Formula  System  Theory  Remark  Result
a-HfO2 (6.7 OH/nm²)  surface O atom (bonded to Hf, and to Ti of the adsorbate; 0.1 Å below the adsorbate-free surface's top heavy atom) beside the adsorbed product of the step O-H* + Ti(OiPr)4 → O-Ti(OiPr)3* + iPrOH, θ = 0.84 nm⁻²  HSE06 ΔSCF on r2SCAN+rVV10 geometries  its lab check passed, but had no case like this; one small patch, and a learned potential made the glass; the product may have lower forms  BE(O 1s) relative to E_vac of the surface prior to adsorption (single-line experimental calibration) 534.46 eV; binding energy offset of the oxygen 1s photoemission peak from the substrate's own peak 0.11 eV
α-cristobalite SiO2(101) with 4.9 single silanols per nm²  O atom (in C4H12NO3Si; bonded to 2 O; accepting an H bond from O) of the adsorbed product of the step O-SiH2(NHtBu)* + O3 → O-SiH(NHtBu)(OOOH)* (earlier: SiH2(NHtBu)2 binds at O-H and loses NHtBu as tBuNH2), coverage 0.61 per nm²  r2SCAN ΔSCF on r2SCAN+rVV10 geometries  its lab check passed, but had no case like this; the product may have lower forms; less sure, as electrons probably drifted into a level that the hole pulls down  BE(O 1s) relative to E_vac of the surface prior to adsorption (single-line experimental calibration) 541.04 eV; binding energy offset of the oxygen 1s photoemission peak from the substrate's own peak 3.07 eV; core-hole screening contribution to the O 1s BE shift relative to the substrate signal -0.24 eV
bare amorphous Al2O3  surface O atom (bonded to 3 Al; 1.3 Å below the adsorbate-free surface's top heavy atom) beside intact adsorbed pyridine, coverage 0.90 per nm²  r2SCAN ΔSCF on r2SCAN+rVV10 geometries  one small patch, and a learned potential made the glass; a bond of the surface opens  BE(O 1s) relative to E_vac of the surface prior to adsorption (single-line experimental calibration) 537.02 eV; binding energy offset of the oxygen 1s photoemission peak from the substrate's own peak 0.15 eV; initial-state part of BE(O 1s) − BE(substrate O 1s) 0.13 eV; core-hole screening contribution to the O 1s BE shift relative to the substrate signal 0.02 eV